DFT results

When monoclinic TaMoAs3 [C2/m] (uniaxially strained by -1% along [100]) is calculated with PW91, the mean density of states in a window of roughly ±0.2 eV centred on E_F is 0.413 states/eV per atom.
We ran rSCAN on hexagonal VB2 and found that its mean density of states in a window of roughly ±0.2 eV centred on E_F is 0.384 states/eV per atom and its mean magnitude of the group velocity on the Fermi surface is 5.030 10⁵ m/s.
When hexagonal ReWS2Te2 [P-6m2] is calculated with DFT (LDA), the mean density of states in a window of roughly ±0.2 eV centred on E_F is 0.338 states/eV per atom.
We ran LDA+SOC on Ti2SiGe [Pmmm] and found that its mean density of states in a window of roughly ±0.2 eV centred on E_F is 0.618 states/eV per atom.
When Sr2FeNbO6 [P4/mmm] is calculated with optB86b-vdW, the mean density of states in a window of roughly ±0.2 eV centred on E_F is 0.288 states/eV per atom, the spin polarisation near the Fermi level is -40.20 % and the max. atomic spin moment m_s is 3.089 Bohr magnetons.
We ran DFT-PBEsol on trigonal InBPAs [P3m1] (+1.6% biaxial strain parallel to (10-10)) and found that its mean density of states in a window of roughly ±0.2 eV centred on E_F is 0.102 states/eV per atom, its strain energy is 5.560 meV atom⁻¹ and its avg. in-plane stress (+ = tension) is 2.929 GPa.
We ran optB88-vdW on trigonal Al2In2N3Sb [P3m1] (-3% biaxial strain parallel to (0001)) and found that its mean density of states in a window of roughly ±0.2 eV centred on E_F is 0.124 states/eV per atom.
When hexagonal Co3ZrB2 [P6/mmm] is calculated with DFT-PBE, the mean density of states in a window of roughly ±0.2 eV centred on E_F is 0.522 states/eV per atom.